{"formula": "Ga3Al3P2As4", "sg": "P3m1", "case": "+2.25% shear strain between [1-100] and [0001]", "xc": "optB88-vdW", "electron effective mass [m_e]": 0.10}
{"formula": "NiHfO3", "sg": "R3c", "xc": "revPBE", "largest spin moment on one atom [μB]": 1.477}
{"formula": "CdHgSSe", "sg": "No. 156", "xc": "PBE", "remark": "without LO-TO splitting", "highest zone-center phonon [cm-1]": 239}
{"formula": "MnFeCo3Ni3", "sg": "No. 99", "xc": "PBEsol", "lattice constant a [Å]": 3.483, "lattice constant c [Å]": 6.959, "density [g/cm³]": 9.119, "mean distance to the nearest neighbour [Å]": 2.446, "shortest distance from Co to its first shell of neighbours [Å]": 2.427, "longest distance from Co to its first shell of neighbours [Å]": 2.469}
{"formula": "SnGe3", "sg": "No. 164", "case": "biaxially strained by -1.6% in the (0001) plane", "xc": "PBEsol", "lowest optical phonon at the zone centre (negative if imaginary) [cm⁻¹]": 34.91}
{"formula": "YGaAl2O6", "sg": "No. 146", "xc": "SevenNet-0 (machine-learned potential)", "elastic constant C44 [GPa]": 75.91, "Poisson's ratio (Hill average)": 0.306, "longitudinal speed of sound in a polycrystal [km/s]": 7.531, "transverse speed of sound in a polycrystal [km/s]": 3.984, "elastic Debye temperature [K]": 608.4}
{"formula": "YNbCoAu", "sg": "No. 38", "case": "external pressure of 12 GPa", "xc": "r2SCAN", "longest distance from Co to its first shell of neighbours [Å]": 2.703, "change in volume [%]": -8.110}
{"formula": "CaFCl", "sg": "P63/mmc", "xc": "PBE+D3", "calculated band gap [eV]": 5.5}
{"formula": "VSnS2Se2", "case": "ultrathin sheet", "xc": "PBE", "remark": "doubtful", "spin polarisation near the Fermi level [%]": 44.15, "largest spin moment on one atom [μB]": 0.728}
{"formula": "Ta2Si3C5", "sg": "No. 160", "xc": "MACE-MPA-0 (machine-learned potential)", "shear modulus (Hill average) [GPa]": 55.04, "Young's modulus (Hill average) [GPa]": 148.1, "elastic constant C11 [GPa]": 263.5, "elastic constant C12 [GPa]": 91.06, "elastic constant C13 [GPa]": 105.2, "elastic constant C33 [GPa]": 318.8}
{"formula": "Li2TaNbO6", "sg": "No. 148", "xc": "PBEsol", "hole mass (harmonic mean over directions) [m_e]": 1.769}
{"formula": "In4Ga3As7", "sg": "No. 160", "case": "R3m-ordered, unlike-pair fraction 29%", "xc": "SevenNet-l3i5 (machine-learned potential)", "lowest optical phonon at the zone centre (negative if imaginary) [cm⁻¹]": 25.76}